With PBE-D3(BJ), we obtain for SiO2 with the STF topology at 320 K and 1 bar an energy relative to quartz of 10.8 kJ/mol per T.